Simulation summary

Cr2Pd2C (10-11) (space group R-3m, No. 166), 7.2 Å thick layer
functional: HSE06
remark: doubtful
work function φ: 4.39 eV

CoAl5 (10-10) (space group P-3m1, No. 164), 7.3 Å thick layer
functional: HSE06
calculated band gap: 0.00 eV

CaPtAs (space group Pmc21), (110) surface, 11.7 Å film
functional: HSE06
electron affinity: 3.47 eV

ordered AlAs0.5P0.3Sb0.2 (space group Pm, No. 6)
functional: PET-OMat-S (machine-learned potential)
arithmetic mean of the Voigt and Reuss shear moduli: 35.93 GPa
VRH-averaged elastic modulus E: 92.07 GPa
largest normal-mode wavenumber at the simulation cell's Brillouin-zone center: 323.7 cm⁻¹
Al5As4Sb–Al5P4Sb mixing energy (R-3m endmembers as reference): 7.501 meV/atom
isotropic Poisson ratio (VRH): 0.281
polycrystalline P-wave velocity: 5.247 km s⁻¹

MgCd2S2Se (100) (space group Imm2, No. 44), 10.4 Å thick layer
functional: r²SCAN+SOC
specific surface energy: 0.50 J/m2

fergusonite lanthanum orthoniobate (space group C2/c, No. 15), Cd on the Nb site, site fraction 1/4
functional: HSE06
remark: doubtful: it includes the strain energy of another functional's geometry
substitution energy: 12.93 eV

Ag3InTiSe4 (space group P-43m), neutral Ag-on-Ti antisite, 36-atom cell, from the pure elements
functional: MACE-MPA-0 (machine-learned potential)
formation energy: 3.13 eV

Ti4Co7Ge6 (space group Im-3m, No. 229), W on the Ge site, site fraction 1/12
functional: HSE12s
electronic density of states near the Fermi level (within about 0.4 eV): 0.385 states/eV per atom

ordered In0.5Ga0.5LuO3 (space group C2/m, No. 12)
functional: MACE-MPA-0 (machine-learned potential)
compression modulus: 168 GPa

ordered In0.25Al0.75N (space group Cmmm, No. 65)
functional: B3PW91
calculated largest energy gap near the Fermi level: 4.776 eV
calculated energy of the lowest unoccupied state relative to the highest occupied state: 4.776 eV

L21 VRu2Ga (110), 8.4 Å thick layer
functional: PBEsol
work function φ: 4.72 eV

Ba3Mg2Zn (101) (space group P4/mmm, No. 123), 11.7 Å thick layer
functional: HSEsol
electronic density of states near the Fermi level (within about 0.2 eV): 0.887 states/eV per atom